Computed values

4H-SiC [#186], Tc substitutional on Si (Tc(Si)), 4H, Q = +1, total spin 1, on Si_k, approximately C_3v site symmetry by r2SCAN on HSE06 geometries -> total net spin on carbon atoms 0.22 electrons, total net spin on silicon atoms 0.28 electrons, total net spin on technetium atoms 1.50 electrons